Computed values

r2SCAN on HSE06 geometries predicts that a vacancy–Hf defect pair (V_O–Hf_Si) in α-quartz O₂Si (charge +1, spin 1/2, about C1 symmetry, nucleus: O with 1 Si at 1.63 Å and 1 Hf at 1.88 Å, 4.57 Å from the atom with the most spin) (remark: this charge is never the stable one) has a ¹⁷O quadrupole coupling constant of -2.66 MHz and an integrated spin magnetization in the atom's Voronoi volume of 0.016 electrons.

r2SCAN on HSE06 geometries predicts that a substitutional In impurity at the Al site (In_Al) in corundum (Al₂O₃) (charge -1, spin 1/2, about C3 symmetry, nucleus: O with 4 Al at 1.80 to 2.03 Å, 4.23 Å from the atom with the most spin, mean of 3 alike) (remark: this charge is never the stable one; the sign means little, as η is near 1) has a ¹⁷O quadrupole coupling constant of -2.18 MHz.

r2SCAN on HSE06 geometries gives La on Hf's site in monoclinic HfO2 (space group P21/c) (charge +1, spin 1, about C1 symmetry, nucleus: O with 1 O at 2.10 Å and 4 Hf at 2.20 to 2.45 Å, 2.1 Å from the atom with the most spin) (remark: a lower, rearranged state exists) a ¹⁷O quadrupole coupling constant of -6.43 MHz and an integrated spin magnetization in the atom's Voronoi volume of 0.418 electrons.

r2SCAN on HSE06 geometries predicts that a vacancy–F defect pair (V_Ga–F_O) in beta-Ga₂O₃ (charge +1, spin 3/2, on the Ga site with 4 O at a mean 1.84 Å and the O site with 3 Ga at a mean 1.91 Å, about Cs symmetry, nucleus: O with 3 Ga at 2.01 to 2.06 Å, 3.03 Å from the atom with the most spin) (remark: the ground state is unsure) has a ¹⁷O quadrupole coupling constant of -12.9 MHz and an integrated spin magnetization in the atom's Voronoi volume of 0.811 electrons.

HSE06 hybrid DFT predicts that Sn on Ga's site next to a vacancy of Zn in InGaZnO4 (space group P2/m) (Ga and Zn ordered in rows, charge 0, spin 1/2, about C1 symmetry, nucleus: O with 1 Zn at 2.01 Å and 3 In at 2.14 to 2.18 Å, 2.72 Å from the atom with the most spin) (remark: this charge is never the stable one; the sign means little, as η is near 1) has a ¹⁷O quadrupole coupling constant of 1.13 MHz and a quadrupole asymmetry parameter of 0.92.